Simulation summary

- RbKS5 in Cm, at the lattice parameters of RbKSe5: hybrid DFT (HSE06) theoretical VBM–CBM gap 2.2 eV
- Ta2MoIr8Ni in P3m1: PET-OMat-S (machine-learned potential) wavenumber of the lowest-lying optical phonon at the Brillouin zone centre (negative if imaginary) -101.0 1/cm
- V2Ni3Pd3 in Fmmm: optB88-vdW DOS near EF (about ±0.2 eV) 1.183 states/eV per atom, spin polarisation in the vicinity of the Fermi level 92.94 %, maximum local spin moment 1.175 Bohr magnetons
- MgAuZn2Ge in I4mm: DFT (r2SCAN) average volume per atom 18 Å³/atom
- MnFe3B4 in C2/m: DFT (r2SCAN) ΔEf -0.3 eV per atom
- hexagonal LiO, uniaxial strain ∥ [1-100]: -0.75%: TASK energy at which optical absorption first reaches 10 per micrometre 5.801 eV, reflectance at 589 nm 5.371 %, real part of the complex refractive index at 589 nm 1.603, optical extinction coefficient at a wavelength of 589 nm 0.000, real part of the complex refractive index at 193 nm 1.840, optical extinction coefficient at a wavelength of 193 nm 0.593
- Li2InAlSSe3 in P1: DFT (r2SCAN) hole effective mass (harmonic mean over directions) 0.702 m₀
- TaPd2Au in I4/mmm: HISS average volume per atom 16 Å³/atom
- GeSc4Se7 in P-3m1, +1.5% uniaxial strain along [11-20]: vdW-DF-C09 theoretical VBM–CBM gap 1.1 eV
- MnCoBi3 in Cmmm: DFT (PBEsol) magnetic moment 0.8 Bohr magnetons per atom
- Co5WSi4 in P4/mmm: DFT (r2SCAN) transverse elastic wave velocity in the polycrystal 3.292 km/s, θD from elastic constants 494.9 K
- MnCo2Sn in Fm-3m, uniaxial strain ∥ [110]: +3%: OFR2 DOS near EF (about ±0.2 eV) 0.350 states/eV per atom, Fermi-surface average of vF 5.196 10⁵ m/s, spin polarisation in the vicinity of the Fermi level 71.81 %, maximum local spin moment 3.243 Bohr magnetons; vs experimental value: unstrained MnCo2Sn (L2_1, Fm-3m): ordered moment 3.6 μB (for Mn)
- HfTi2PdNi3P4 in Pm, under 6 GPa: hybrid DFT (HSE06) DOS near EF (about ±0.4 eV) 0.166 states/eV per atom
- NaScRuH6 in F-43m: SevenNet-0 (machine-learned potential) wavenumber of the lowest-lying optical phonon at the Brillouin zone centre (negative if imaginary) 139.1 1/cm
- IrCoNi2Al4 in Cm: PET-OMat-S (machine-learned potential) Voigt–Reuss–Hill shear modulus 63.21 GPa, Hill-averaged Young's modulus 169.2 GPa, highest Γ-point phonon frequency of the simulation cell 381.8 1/cm, energy relative to the ordered Pmm2 structure 2.321 meV atom⁻¹, Hill-averaged Poisson ratio 0.338, longitudinal sound velocity vl (polycrystalline) 5.710 km/s
- brownmillerite Sr2In2O5 in Ima2, +1.6% biaxial strain in the (100) plane, other dimensions held: hybrid DFT (HSE06) theoretical Eg^dir 2.253 eV